First-principles data

Ti₆GeSb (C2/m, no. 12) ((2,2) superlattice) was studied in r2SCAN, where its average nearest-neighbor distance around Sb (CN = 12) equals 2.902 Å and its average nearest-neighbor distance around Ge (CN = 12) equals 2.856 Å.